- Ba2TiSe3S [Immm, #71], mobile electrons: HSE06 + SOC highest power factor over relaxation time (300 K) 6.9 ×10¹⁰ W/(m K² s), highest power factor over relaxation time (600 K) 12 ×10¹⁰ W/(m K² s), highest power factor over relaxation time (900 K) 16 ×10¹⁰ W/(m K² s)
- MnAlSi [I4mm, #107], mobile electrons: HSE06 + SOC highest power factor over relaxation time (300 K) 25 ×10¹⁰ W/(m K² s), highest power factor over relaxation time (600 K) 65 ×10¹⁰ W/(m K² s), highest power factor over relaxation time (900 K) 97 ×10¹⁰ W/(m K² s)
- HgZnTe2 [Pmn2_1, #31], hole carriers: HSE06 + SOC highest power factor over relaxation time (with a coefficient of at least 100 microvolt per K, 300 K) 2.6 ×10¹⁰ W/(m K² s), highest power factor over relaxation time (with a coefficient of at least 100 microvolt per K, 600 K) 11 ×10¹⁰ W/(m K² s)
- ThB2O5 [C2/c, #15], mobile electrons: HSE06 + SOC highest power factor over relaxation time (300 K) 2.2 ×10¹⁰ W/(m K² s), highest power factor over relaxation time (600 K) 3.8 ×10¹⁰ W/(m K² s), highest power factor over relaxation time (900 K) 4.5 ×10¹⁰ W/(m K² s)
- InSbO4 [P21/c], electrons: HSE06 + SOC highest power factor over relaxation time (300 K) 2.1 ×10¹⁰ W/(m K² s), highest power factor over relaxation time (600 K) 5.7 ×10¹⁰ W/(m K² s), highest power factor over relaxation time (900 K) 10 ×10¹⁰ W/(m K² s)
- MgHgSi2As4 [I-4, #82], mobile electrons: HSE06 + SOC highest power factor over relaxation time (300 K) 4.3 ×10¹⁰ W/(m K² s), highest power factor over relaxation time (600 K) 19 ×10¹⁰ W/(m K² s), highest power factor over relaxation time (900 K) 43 ×10¹⁰ W/(m K² s)
- cubic NaClO3, hole carriers: r²SCAN + SOC (remark: The holes are so heavy that they may hop rather than move in bands, which the calculation assumes) highest power factor over relaxation time (300 K) 13 ×10¹⁰ W/(m K² s), highest power factor over relaxation time (600 K) 11 ×10¹⁰ W/(m K² s), highest power factor over relaxation time (900 K) 9.3 ×10¹⁰ W/(m K² s)
- Cs2PdI2Cl4 [I4/mmm, #139], mobile electrons: r²SCAN + SOC (remark: The undoped crystal's own electrons and holes change the coefficient by 10 μV/K or more up to 10¹⁹ per cm³ at 900 K, and the second set's often at heavier doping and lower temperature too. Those values hang on the gap, and on giving electrons and holes the same relaxation time. r2SCAN usually makes a gap too narrow. HSE06 gives these bands a gap of 1.30 eV) highest power factor over relaxation time (300 K) 22 ×10¹⁰ W/(m K² s), highest power factor over relaxation time (600 K) 56 ×10¹⁰ W/(m K² s), highest power factor over relaxation time (900 K) 78 ×10¹⁰ W/(m K² s)